Calculated properties

Mn3Sn [P63/mmc] was studied in RPBE, where its magnetic moment equals 0.6 μB/atom.